DFT results

Compound & Symmetry & System & Method & Remark & Result \\
\hline
monoclinic GaInO$_4$Zn & P2/m & nearest-neighbor $\mathrm{Si_{Ga}}$–$\mathrm{Si_{Ga}}$ pair, Ga and Zn ordered in rows, charge +2, Ci but nearly C2h symmetry, local vibrational mode: the 8th highest of 8 & r²SCAN & - & mode kinetic energy fraction on one of the two defect Si atoms 0.06; fraction of the mode's kinetic energy on an O atom 1.62 Å from the defect's Si (smaller fraction of 2 such atoms) 0.05 \\
quartz (O$_2$Si) & P3$_2$21 & nearest-neighbor $\mathrm{V_{O}}$–$\mathrm{F_{O}}$ pair, charge -1, atom: O with 2 Si at 1.59 to 1.75 Å, 2.4 Å from the defect & PBEsol ΔSCF on r2SCAN geometries & such values missed their lab check & ΔBE(O 1s) vs. defect-free bulk -2.21 eV \\